formula  space group  functional  mean atomic volume [Å^3/atom]
Zr2Ti2VN5  R-3m  DFT (PBE)  11
gamma′-Cu3Al  -  r2SCAN meta-GGA  12